Au5Si (space group P-62m)
functional: r2SCAN+D3(BJ)
near-Fermi-level density of states (DOS, window half-width ≈ 0.2 eV): 0.344 states/eV per atom

Ca2CoPt3 (space group R-3m)
functional: HSE06 hybrid DFT
remark: not the ground state
C13: 67.13 GPa
C33: 208.9 GPa
C44: 43.35 GPa
maximum atom-resolved spin moment: 2.022 μ_B
Poisson's ratio (Voigt–Reuss–Hill average): 0.304
longitudinal acoustic velocity (polycrystalline average): 4.177 km/s

Ag2Pt3Zn (space group P4/mmm)
functional: r2SCAN meta-GGA
mass density: 15.47 g/cm³
⟨dNN⟩: 2.724 Å
unit cell dimension a: 2.815 Å
c lattice constant: 11.73 Å
mean distance between the platinum site and the 12 closest atoms: 2.800 Å

Cs3RbSe2 (space group P-4m2), at 0.5 GPa
functional: r2SCAN meta-GGA
unit cell dimension a: 5.842 Å
c lattice constant: 8.259 Å
mass density: 3.783 g/cm³
⟨dNN⟩: 3.567 Å
mean distance between the selenium site and the 8 closest atoms: 3.577 Å

SrPd3PtAg (space group R3m)
functional: WC
remark: doubtful: it includes the strain energy of another functional's geometry
E_f: -0.34 eV/atom

AsBiCs2Ga2O (space group Cm)
functional: DFT-LDA
average electron effective mass: 0.21 m₀

AlB2N3 (space group Cm), at 8 GPa
functional: DFT-LDA
cell volume per atom: 8.0 A^3/atom

Nb2V (space group P-3m1)
functional: LDA+SOC
near-Fermi-level density of states (DOS, window half-width ≈ 0.2 eV): 1.661 states/eV per atom

cubic titanium disulfide
functional: PBEsol0
calculated electronic band gap: 0.65 eV
experimental value: TiS2 (1T, P-3m1): band gap = 0.17 eV

silicon monotelluride (SiTe) (space group Cmc21), -1% biaxial strain in the (010) plane
functional: r2SCAN+D3(BJ)
total energy per atom referenced to zero strain: 1.845 meV/atom
average in-plane stress (σxx + σyy)/2 (tensile > 0): -1.041 GPa

wurtzite Si0.5Ge0.5 (space group P63mc), at 1 GPa
functional: AM05
cell volume per atom: 21.4 A^3/atom

AsLa3P (space group C2/m)
functional: HSE06 hybrid DFT
E_f: -1.42 eV/atom

CaMo2O5 (space group P21/m), +3% biaxial strain in the (100) plane
functional: GGA-PBEsol
remark: doubtful: it relaxed to a cell whose proportions differ from the given one's by over 8%
near-Fermi-level density of states (DOS, window half-width ≈ 0.4 eV): 0.456 states/eV per atom
total energy per atom referenced to zero strain: 15.37 meV/atom
average in-plane stress (σxx + σyy)/2 (tensile > 0): 6.077 GPa

NaYAs2O7 (space group C2), +2% uniaxial strain along [100], other dimensions held
functional: GGA-PBEsol
remark: without LO-TO splitting
top zone-centre optical mode: 881 cm^-1

CaCuRuGe2 (space group I-4m2)
functional: r2SCAN meta-GGA
ρ(300 K): 30.9 μΩ-cm

ordered ZnTe0.25S0.75 (space group Pm)
functional: optB86b-vdW
remark: doubtful: the cells may differ in a second way, such as a distortion that only some of them made, so their differences needn't come from the stated change
calculated electronic band gap: 0.98 eV